Calculated properties

Within DFT-r2SCAN, an O atom (neighbours Ga at 1.86 Å (which has 4 O), In at 2.10 Å (5 O), In at 2.10 Å (4 O); 2.46 Å from the defect) at interstitial H (charge 0; as H on metal; nearest metals Zn at 1.8 Å, In at 2.2 Å, In at 3.0 Å, Zn at 3.1 Å and Zn at 3.3 Å) in amorphous InGaZnO4 of low density (5.53 g/cm³) (remark: a learned potential made the glass; the structure isn't a minimum in HSE06; this form is never the stable one in HSE06) is found to have a s-like net spin within the atom's PAW radius of 0.003 electrons and a p-orbital spin population in the atom's PAW sphere of 0.044 electrons. Within HSE06-D3(BJ)//r2SCAN+rVV10 with a CCSD(T) cluster correction, the etch step (*O)3SiF + HF(g) → (*O)2SiF2 + *OH (HF breaking the Si-O back bond) on a-SiO2 slab carrying 1.4 free OH per nm² of surface (at the Si that starts bonded to F at 1.58, O at 1.62, O at 1.64 and O at 1.66 Å, whose 1.66 Å bond breaks, 1.45 nm² cell) (remark: r2SCAN+rVV10 missed its lab check on barriers; one patch of a glass that a learned potential made; one site of one small amorphous model; the surface is metastable, as it has a lower form) is found to have a barrier height ΔE‡ above the adsorbed pre-reaction complex of 1.01 eV, a barrier height relative to the separated reactants of 0.61 eV and a backward activation energy Ea,b of 2.48 eV. an unsupported (100) nanosheet comprising 6 cationic layers of orthorhombic Pca21-HfO2 (polar axis c, 1×2 cell, bare, doped with 2 N for O and 1 O vacancy per 51 Å² cell, dopants in the second cation layer) was studied in one-shot HSE06 on r2SCAN+rVV10 orbitals and geometries (remark: the same calculation in r2SCAN+rVV10 missed its lab check; the doped film is only metastable with the dopants in the middle), where its E_seg relative to the film center (negative favors segregation) equals -0.314 eV per N. Interstitial Cd in diamond cubic Si (Fd-3m) (net spin 0 μB at charge +2 and 1 μB at charge +1) was studied in DD-r2SCAN (remark: one charge is never the lowest (negative U)), where its total mass-weighted distortion ΔQ (+2/+1) equals 0.29 amu^½ Å and its maximum ionic displacement between the +2 and +1 charge states equals 0.01 Å. A Cl atom (bonded to Mo, and to 2 Ru of the surface; one of 2 alike) of intact adsorbed MoCl5 on adsorbate-free Ru(0001) (coverage 0.99 per nm²) was studied in r2SCAN+rVV10, where its r(Cl-Mo) equals 2.59 Å, its minimum adsorbate–substrate bond length d(Cl–Ru) equals 2.47 Å, its longest Cl–Ru(surf) bond length equals 2.55 Å and its height h above the top non-H atom of the adsorbate-free slab equals 2.1 Å. Within RPBE-D3//r2SCAN+rVV10, adsorbed BCl3 on hydroxylated alpha-Al2O3(0001), 15.3 bridging OH/nm² (coverage 0.73 per nm², intact) (remark: not checked against measurements; a bond of the surface opens) is found to have an electronic adsorption energy ΔE_ads, exothermic negative of -1.31 eV. Within r2SCAN-D4//ωB97X-D3(BJ), dissociative electron capture by gaseous CF3I to give CF2I⁻ and atomic fluorine (remark: not checked against measurements) is found to have a reaction threshold energy from thermochemistry at 0 K of 2.67 eV.